{"compound": "Ba2RuHgO6", "space_group": "Fm-3m", "method": "DFT-r2SCAN", "D_calc [g cm⁻³]": 7.549, "average nearest-neighbor distance [angstrom]": 2.162, "unit-cell parameter a [angstrom]": 8.395, "mean distance between the mercury site and the 6 closest atoms [angstrom]": 2.285}
{"compound": "Hf2SiGeO8", "space_group": "Pmma", "method": "DFT-HSE06", "D_calc [g cm⁻³]": 7.766, "average nearest-neighbor distance [angstrom]": 1.884, "lattice parameter b [angstrom]": 2.993}
{"compound": "YScNb2Si2", "space_group": "Ima2", "method": "DFT-r2SCAN", "D_calc [g cm⁻³]": 5.286, "average nearest-neighbor distance [angstrom]": 2.770, "unit-cell parameter a [angstrom]": 7.638, "lattice parameter b [angstrom]": 8.177, "c-axis lattice parameter [angstrom]": 15.12, "mean distance between the yttrium site and the 15 closest atoms [angstrom]": 3.336}
{"compound": "Fe2Pd7", "space_group": "Fmmm", "system": "spins alternating (110) planes", "method": "DFT-PBEsol", "D_calc [g cm⁻³]": 11.26, "average nearest-neighbor distance [angstrom]": 2.631}